Simulation summary

With HSE06 (relaxed in HSE06) + transition-state theory with r2SCAN prefactors, we obtain for a V_O+2H complex in a-InGaZnO (In:Ga:Zn = 1:3:6) (mean across sites) (remark: a learned potential made the glass; not checked against measurements; a larger cell would probably lower r2SCAN's barrier at some sites) a decimal logarithm of the per-second rate of the lowest-barrier step from two metal-bonded H to H2 at 100 °C, charge 0 of -2.5, a decimal logarithm of the per-second rate of the lowest-barrier step from two metal-bonded H to H2 at 250 °C, charge 0 of 2.0 and a decimal logarithm of the per-second rate of the lowest-barrier step from two metal-bonded H to H2 at 400 °C, charge 0 of 4.5.
With HISS, we obtain for Te_O in bixbyite In2O3 (Ia-3) (N↑ − N↓ equivalent to 0 μB at q = +6 and 1 μB at q = +5, higher-lying local minimum at q = +6) (remark: it has rearranged away from the named sites; a lower state was found; one charge is never the lowest (negative U); an unsure charge correction; such values missed their lab check) a lattice relaxation energy in charge state +6, starting from the relaxed structure of charge state +5 of 1.78 eV.
Calculations on an O atom (bonded to 2 In and 1 Zn; 3.85 Å from the defect) at an O vacancy (charge +2; the missing O was bonded to 1 In and 2 Zn; nearest metals Zn at 2.0 Å, Zn at 2.1 Å, In at 2.2 Å, Zn at 3.4 Å and Zn at 3.6 Å) in amorphous In-Zn mixed oxide with a molar In-to-Zn ratio of 1:1 with HSE06 on r2SCAN geometries (remark: such values missed their lab check; a learned potential made the glass) yield a ¹⁷O quadrupolar coupling constant C_Q of 3.40 MHz.
Calculations on the (In_Sn + In_Sn) complex in rutile SnO2 (P42/mnm) (charge state 0, S = 1, approximately Cs symmetry) with HSE06 yield a total indium spin population of -0.01 electrons, a total oxygen spin population of 2.04 electrons and a total tin spin population of -0.02 electrons.
Calculations on an isolated 1.3 nm thick (110) slab of Al3Sc (Pm-3m) (thickness 9 atomic layers, two Al-terminated surfaces, plus an ordered top-side H adlayer, areal density 4.2 at./nm², T = 300 K, I ∥ [1-10]) with RPBE on rescaled r2SCAN geometries (remark: not checked against measurements) yield a G_ball/W (ΔEF = -0.2 eV) of 7.50 G₀/nm, a G_ball/W (ΔEF = -0.1 eV) of 7.98 G₀/nm, a G_ball/W (ΔEF = +0.1 eV) of 7.63 G₀/nm and a G_ball/W (ΔEF = +0.2 eV) of 7.58 G₀/nm.
With r2SCAN+rVV10, we obtain for a β-Ga2O3(100) slab in vacuum (6 cation layers, bulk space group C2/m) (hkl referred to a 12.2×3.0×5.8 Å cell, p(2×1) surface cell, clean surfaces, 2 Mg substituting Ga and 1 O vacancy per 35 Å², dopants in the topmost cation layer) (remark: not checked against measurements) a mean bond-vector displacement upon doping in cation plane 1 from the face nearest the dopants of 0.68 Å, a mean bond-vector displacement upon doping in cation plane 2 from the face nearest the dopants of 0.12 Å, a mean bond-vector displacement upon doping in cation plane 3 from the face nearest the dopants of 0.02 Å, a mean bond-vector displacement upon doping in cation plane 4 from the face nearest the dopants of 0.01 Å, a mean bond-vector displacement upon doping in cation plane 5 from the face nearest the dopants of 0.00 Å and a mean bond-vector displacement upon doping in cation plane 6 from the face nearest the dopants of 0.00 Å.
With PBEsol, we obtain for the band of the Si-O stretch of OH bonded to Si (mixed with the motion of the slab's own bonds; bend of OH bonded to Si; 2 modes per cell) at the reacting site before the step O-SiMe3* + MgCp2 → O-Mg(C5H5)* + Si(C5H5)Me3 (earlier: SiMe3(NMe2) binds at O-H and loses NMe2 as HNMe2) on alpha-cristobalite SiO2 (101) surface carrying 4.9 × 10¹⁴ single silanols/cm² (1.6 nm² per periodic cell) (remark: not checked against measurements) an infrared band strength per cell for out-of-plane polarisation of 2.8 km/mol.
Calculations on an O atom (bonded to 2 Ga and 1 Zn at 1.83 to 2.01 Å) in amorphous Ga-Zn mixed oxide with a molar Ga-to-Zn ratio of 1:1 (quenched structure 4, no defects) with HSE06 on r2SCAN geometries (remark: such values missed their lab check; a learned potential made the glass) yield a ¹⁷O quadrupolar coupling constant C_Q of 4.09 MHz.